Computed values

monoclinic RbLiH$_{2}$Br$_{2}$Cl$_{2}$ (#5), C2 ordering, 44% unlike pairs; r2SCAN meta-GGA; total energy minus that of the C2 configuration in which 67% of pairs are unlike 4.712 meV/atom